DFT results

Within LAK with a full core hole on r2SCAN geometries, an O atom (neighbours Ga at 1.79 Å (which has 4 O), Ga at 1.82 Å (4 O), In at 2.55 Å (4 O); 2.3 Å from the defect) at an O vacancy (charge 0; the missing O was bonded to 2 In and 1 Ga; nearest metals In at 1.0 Å, In at 2.2 Å, Ga at 2.9 Å, Ga at 3.4 Å and Zn at 3.7 Å) in amorphous InGaZnO4 (cooled at 270 K/ps) (remark: such values missed their lab check; a learned potential made the glass; the structure isn't a minimum in HSE06) is found to have a shift in the O K-edge absorption threshold with respect to the same atom without the defect of -1.03 eV and an O K-edge XAS centroid shift vs. the same atom in the defect-free structure of -0.17 eV.